{"formula": "AgGa2LaRh", "sg": "Cmme", "case": "Cu(Ag) defect, 1/6 substitution", "xc": "DFT-HSE06", "density of states within about 0.4 eV of the Fermi level [states/eV per atom]": 0.422}
{"formula": "Hf2PSSe", "sg": "P1", "xc": "rev-vdW-DF2", "density of states within about 0.4 eV of the Fermi level [states/eV per atom]": 0.285, "energy of mixing from Hf2PSe2 and Hf2PS2 in the R-3m structure [meV/atom]": 1.016}
{"formula": "Mg4La2PtPd", "sg": "Amm2", "case": "Y substituting for La (next to 10 Mg and 3 Pd), 1 in 6", "xc": "DFT-PBEsol", "density of states within about 0.4 eV of the Fermi level [states/eV per atom]": 0.572}
{"formula": "CrO4Pd", "sg": "I4_1md", "xc": "DFT (LDA)", "density of states within about 0.4 eV of the Fermi level [states/eV per atom]": 0.484, "spin polarisation near the Fermi level [%]": 32.44, "largest spin moment on one atom [μB]": 1.688}
{"formula": "Ir3V", "sg": "Pm-3m", "xc": "DFT-PBEsol", "density of states within about 0.4 eV of the Fermi level [states/eV per atom]": 0.679}
{"formula": "Ge3Ti4V", "sg": "I4/mcm", "xc": "vdW-DF-cx", "density of states within about 0.4 eV of the Fermi level [states/eV per atom]": 0.877}
{"formula": "GeN2Sc3", "sg": "P6_3/mmc", "case": "O(N) defect, 1/12 substitution", "xc": "SCAN+rVV10", "density of states within about 0.4 eV of the Fermi level [states/eV per atom]": 0.218}
{"formula": "AgPd4", "sg": "R-3m", "case": "Vac(Ag)^{0} defect, 35 atoms/cell", "xc": "DFT-PBEsol", "density of states within about 0.4 eV of the Fermi level [states/eV per atom]": 1.468}